{"formula": "LiScF₄ (lithium scandium tetrafluoride)", "sg": "No. 88", "xc": "r²SCAN", "rms displacement along one axis at 298 K (Li) [Å]": 0.113, "rms displacement along one axis at 298 K (Sc) [Å]": 0.078, "rms displacement along one axis at 298 K (F) [Å]": 0.102}
{"formula": "Na₅Dy₄Si₄O₁₆F", "sg": "No. 82", "xc": "r²SCAN", "elastic constant (C16) [GPa]": -7.0}